YHf2N3 (space group P-3m1) / PBEsol / crystal density: 11.07 g/cm3 / signed distance to the hull of all other phases (positive above): 10 meV per atom / total density of states (TDOS) at EF: 0.25 per eV per atom